Simulation summary

| Formula | Case | Theory | Remark | lg(k_rev/s⁻¹) at 300 °C, site-normalised, unit coverages |
|---|---|---|---|---|
| surface step Rh(chd)* + O* → Rh(cyclo[CH2CHCHCHCHCH])* + OH* on the Rh(100) surface | chd: 1,3-cyclohexadiene | harmonic transition-state theory on optB88-vdW//rev-vdW-DF2 | the same calculation in rev-vdW-DF2 missed its lab check on barriers; a bond is so stretched that an adsorbate may be little more than its pieces; a lower path, on which other bonds change too, may exist | 0.2 |